Task: estimate the PBEsol + harmonic transition-state theory on rescaled r2SCAN geometries and vibrations result for Cl_{i} migration in trigonal Ni2Al3 [P-3m1] (easiest diffusion direction, lying in (001)) (remark: not checked against measurements; the lowest interstitial has a host atom off its site, which may take a high barrier to reach; in the undisturbed crystal it would dissolve less, bind to vacancies much more strongly and perhaps move faster; the barrier for three-dimensional diffusion is at rougher settings; one hop wasn't confirmed by a DFT saddle, so a barrier may be higher; reaching this path from the most stable site may cost more).
Answer: log10 of the diffusivity in m²/s (100 °C) -18.8, log10 of the diffusivity in m²/s (400 °C) -13.6, log10 of the diffusivity in m²/s (800 °C) -11.2, activation energy of diffusion (Arrhenius slope at 400 °C) 0.87 eV and log10 of the diffusion prefactor D0 in m²/s (400 °C) -7.1